DFT results

rev-vdW-DF2 predicts that the conversion of adsorbed Ir(acac)3 into adsorbed Ir(CH$_{3}$C(O)CC(CH$_{3}$)O)(acac)2 plus adsorbed H on Ir(211) covered beforehand with 4.4 Al per nm² (1.82 nm² cell, acac: acetylacetonate) has a TS C···H distance (bond cleavage) of 1.46 angstrom, a ν‡ (magnitude of the imaginary frequency, fixed slab) of 632 cm⁻¹, a net Bader charge on the adsorbate in the activated complex of -1.48 e and a ZPVE correction to the forward barrier height of -0.17 eV. rev-vdW-DF2 predicts that the reaction RhCp(CO)2* → Rh(cyclo[CCHCHCHCH])(CO)2* + H* on Rh(111) precovered with 7.6 CO per nm² (1.57 nm² surface supercell) has a TS C···H distance (bond cleavage) of 1.64 angstrom, a ν‡ (magnitude of the imaginary frequency, fixed slab) of 625 cm⁻¹, a net Bader charge on the adsorbate in the activated complex of 0.09 e and a ZPVE correction to the forward barrier height of -0.17 eV. rev-vdW-DF2 gives the reaction Ni(CH2CHCH2)(Cp)* → Ni(cyclo[CCHCHCHCH])(CH2CHCH2)* + H* on Ni/Si-terminated NiSi(111) precovered with 3.5 CH3 per nm² (1.16 nm² surface supercell) (remark: the barrier may be far too high, as the path may not begin at the reactant's lowest pose; the layer rearranges into a higher form than its reference, and a lower one may exist) a TS C···H distance (bond cleavage) of 1.58 angstrom, a ν‡ (magnitude of the imaginary frequency, fixed slab) of 773 cm⁻¹, a net Bader charge on the adsorbate in the activated complex of -1.39 e and a ZPVE correction to the forward barrier height of -0.20 eV.